AsOF [Pna2₁, #33] | r²SCAN+rVV10 | mean Bader basin volume (As) 18.0 Å³ | mean Bader basin volume (O) 15.3 Å³ | mean Bader basin volume (F) 15.3 Å³
MgRhSn [P4/nmm] | r2SCAN meta-GGA | mean Bader basin volume (Mg) 6.5 Å³ | mean Bader basin volume (Rh) 21.9 Å³ | mean Bader basin volume (Sn) 30.0 Å³